Calculated properties

silicon substituting for hafnium near the interface of amorphous HfO$_2$ on amorphous In$_3$GaZn$_2$O$_8$, 1.5 Å into the amorphous HfO2 from interface 1, at a site bonded to 6 O; TASK (remark: one site in one model; shallow levels aren't counted); stable charge state across the a-In$_3$GaZn$_2$O$_8$ band gap: 0.00 e